DFT results

| compound | case | method | remark | core-level Zr 3d5/2 binding-energy shift (relative to the substrate's own line) [eV] |
|---|---|---|---|---|
| hydroxyl-covered monoclinic ZrO2(-111) with a bridging OH density of 4.5 × 10¹⁴ cm⁻² | surface Zr atom (bonded to 6 O, and to N of the adsorbate; 1.5 Å below the adsorbate-free surface's top heavy atom; one of 2 alike) beside the adsorbed product of the step O-H* + Hf(NEtMe)4 → O-Hf(NEtMe)3* + HNEtMe, θ = 0.75 nm⁻² | PBEsol ΔSCF on r2SCAN+rVV10 geometries | its lab check passed, but had no case like this; the product may have lower forms; less sure for a transition metal in a compound | -0.04 |